DFT results

[HSE06 ΔSCF on r²SCAN geometries] Ge, substitutional platinum impurity, at the measured lattice, charge 0, atom: Ge with 1 Pt at 2.39 Å and 3 Ge at 2.44 to 2.49 Å, 2.4 Å from the defect (remark: such values missed their lab check; the ground state's spin is unsure; one k-point can split like atoms by about 0.3 eV; less sure, as charge may have moved towards the hole): Ge 2p core-level shift relative to the perfect crystal = -0.08 eV